{"compound": "Pb2HfNbO6", "space_group": "P4/mmm", "system": "+2.4% biaxial strain in the (110) plane, other dimensions held", "method": "PET-OMAD-S (machine-learned potential)", "strain energy Es [meV/atom]": 19.05, "mean in-plane stress (negative in compression) [GPa]": 8.854}
{"compound": "orthorhombic SnGeO4", "space_group": "Cmmm", "system": "under biaxial strain of +2% in the (001) plane, other dimensions fixed", "method": "GGA-PBEsol", "strain energy Es [meV/atom]": 10.15, "mean in-plane stress (negative in compression) [GPa]": 7.611}
{"compound": "cubic Cs4SnS4", "space_group": "P-43m", "system": "under biaxial strain of +3.6% in the (001) plane, other dimensions fixed", "method": "PET-OMat-S (machine-learned potential)", "strain energy Es [meV/atom]": 6.300, "mean in-plane stress (negative in compression) [GPa]": 0.574}
{"compound": "fluorite-type Al2Cu", "space_group": "Fm-3m", "system": "biaxial ε∥ = -3%, (001) plane", "method": "EAM (force field)", "strain energy Es [meV/atom]": 25.61, "mean in-plane stress (negative in compression) [GPa]": -8.586}
{"compound": "tetragonal NaAlSi", "space_group": "P4/nmm", "system": "biaxial ε∥ = -0.5%, (110) plane", "method": "PET-OMat-S (machine-learned potential)", "strain energy Es [meV/atom]": 0.227, "mean in-plane stress (negative in compression) [GPa]": -0.353}
{"compound": "monoclinic SnSiO4", "space_group": "P21", "system": "biaxial ε∥ = +3%, (001) plane", "method": "GGA-PBEsol", "strain energy Es [meV/atom]": 1.676, "mean in-plane stress (negative in compression) [GPa]": 0.763}
{"compound": "rhombohedral In6AlP4As3", "space_group": "R3m", "system": "+1% strain along the [0001] axis, no transverse cell relaxation", "method": "LDA", "strain energy Es [meV/atom]": 1.009, "longitudinal stress in uniaxial tension (+) or compression (−) [GPa]": 1.247}
{"compound": "monoclinic Na6SnWO8", "space_group": "P2", "system": "biaxial ε∥ = -1.2%, (001) plane", "method": "PET-MAD-S 1.6 (machine-learned potential)", "strain energy Es [meV/atom]": 2.152, "mean in-plane stress (negative in compression) [GPa]": -2.434}
{"compound": "rhombohedral Al7PAs6", "space_group": "R3m", "system": "+2.4% axial strain in the [0001] direction", "method": "PET-OMat-S (machine-learned potential)", "strain energy Es [meV/atom]": 5.205, "longitudinal stress in uniaxial tension (+) or compression (−) [GPa]": 3.009}
{"compound": "CoTiO2Br2", "system": "2D form, uniaxially strained in-plane by +1%, normal to a shortest lattice vector", "method": "SevenNet-l3i5 (machine-learned potential)", "strain energy Es [meV/atom]": 0.780, "uniaxial stress as force per unit width (positive for tension) [N/m]": 1.128}
{"compound": "orthorhombic CdZn2HgSe2Te2", "space_group": "Cmm2", "system": "shear strain of +2.25% between the [010] and [100] directions", "method": "r²SCAN", "strain energy Es [meV/atom]": 0.581, "shear stress component [GPa]": 0.286}
{"compound": "tetragonal lead zirconate titanate 50/50", "space_group": "I4mm", "system": "biaxial ε∥ = +0.75%, (001) plane", "method": "PET-OMat-S (machine-learned potential)", "strain energy Es [meV/atom]": 0.610, "mean in-plane stress (negative in compression) [GPa]": 1.003}
{"compound": "Na8InHg3Pb4", "space_group": "P-6m2", "system": "+3% biaxial strain in the (0001) plane", "method": "PET-MAD-S 1.6 (machine-learned potential)", "strain energy Es [meV/atom]": 9.664, "mean in-plane stress (negative in compression) [GPa]": 1.716}
{"compound": "triclinic Hf4SO7", "space_group": "P1", "system": "-1% axial strain in the [010] direction", "method": "SevenNet-l3i5 (machine-learned potential)", "strain energy Es [meV/atom]": 0.645, "longitudinal stress in uniaxial tension (+) or compression (−) [GPa]": -1.667}
{"compound": "MoCr3O8", "space_group": "P2/m", "system": "-0.8% uniaxial strain along [001]", "method": "PET-OMat-S (machine-learned potential)", "strain energy Es [meV/atom]": 0.228, "longitudinal stress in uniaxial tension (+) or compression (−) [GPa]": -0.772}
{"compound": "In2ScAlN4", "space_group": "R3m", "system": "-1% biaxial strain in the (0001) plane", "method": "GGA-PBEsol", "strain energy Es [meV/atom]": 3.465, "mean in-plane stress (negative in compression) [GPa]": -4.814}
{"compound": "tetragonal H4Pb2CuO4Cl2", "space_group": "P4mm", "system": "biaxial ε∥ = -1%, (001) plane", "method": "CHGNet 0.3.0 (machine-learned potential)", "strain energy Es [meV/atom]": 0.606, "mean in-plane stress (negative in compression) [GPa]": -0.625}
{"compound": "chalcopyrite CuInS2", "space_group": "I-42d", "system": "-0.75% uniaxial strain along [110]", "method": "GGA-PBEsol", "strain energy Es [meV/atom]": 0.301, "longitudinal stress in uniaxial tension (+) or compression (−) [GPa]": -0.538}
{"compound": "cubic barium metatitanate", "system": "biaxial ε∥ = +3%, (001) plane", "method": "MACE-MPA-0 (machine-learned potential)", "strain energy Es [meV/atom]": 20.26, "mean in-plane stress (negative in compression) [GPa]": 7.779}
{"compound": "Li3Fe3TeO8", "space_group": "R-3m", "system": "+1.6% uniaxial strain along [0001]", "method": "CHGNet 0.3.0 (machine-learned potential)", "strain energy Es [meV/atom]": 0.544, "longitudinal stress in uniaxial tension (+) or compression (−) [GPa]": 1.044}
{"compound": "Ti2CN", "space_group": "R-3m", "system": "-1.6% uniaxial strain along [0001]", "method": "PET-MAD-S 1.6 (machine-learned potential)", "strain energy Es [meV/atom]": 2.940, "longitudinal stress in uniaxial tension (+) or compression (−) [GPa]": -5.877}
{"compound": "InGaPAs", "space_group": "R3m", "system": "-1.2% biaxial strain in the (0001) plane", "method": "GFN1-xTB (tight binding)", "strain energy Es [meV/atom]": 2.584, "mean in-plane stress (negative in compression) [GPa]": -1.422}
{"compound": "HfPtS2Te2", "system": "2D form, uniaxially strained in-plane by +3%, normal to a shortest lattice vector", "method": "PET-MAD-S 1.6 (machine-learned potential)", "strain energy Es [meV/atom]": 4.340, "uniaxial stress as force per unit width (positive for tension) [N/m]": 1.184}
{"compound": "trigonal MgZn3O4", "space_group": "P3m1", "system": "-1% axial strain in the [0001] direction", "method": "PET-MAD-S 1.6 (machine-learned potential)", "strain energy Es [meV/atom]": 0.454, "longitudinal stress in uniaxial tension (+) or compression (−) [GPa]": -1.239}